BiPd8Si2 (space group C2/m, No. 12)
functional: PBEsol
volume: 15.3 Å³/atom